Calculated properties

Q: What does PET-OMat-S (machine-learned potential) give for SnGe2SiO8 (C2/m) (remark: without LO-TO splitting)?
A: The highest-frequency Γ mode without LO–TO splitting is 783 1/cm.

Task: estimate the DFT (PBEsol) result for La₂MgO₆Ti (C2/m) (-1.2% [001] uniaxial strain).
Answer: strain-induced change in total energy 1.430 meV atom⁻¹ and applied uniaxial stress (σ > 0 for tension) -3.165 GPa